We ran HSE06 on r2SCAN geometries on a Zn atom (neighbours O at 1.97, 2.01, 2.06 and 2.08 Å; nearest metal Ga at 2.84 Å; 2.54 Å from the defect) at an O vacancy (charge +2; the missing O was bonded to 2 In and 2 Zn; nearest metals In at 2.4 Å, Zn at 2.4 Å, In at 2.4 Å, Zn at 2.5 Å and Zn at 3.2 Å) in a-InGaZnO4 (cooling rate 270 K/ps) (remark: such values missed their lab check; a learned potential made the glass) and found that its ⁶⁷Zn NMR quadrupolar coupling parameter C_Q is -15.4 MHz and its electric-field-gradient (EFG) asymmetry η is 0.76.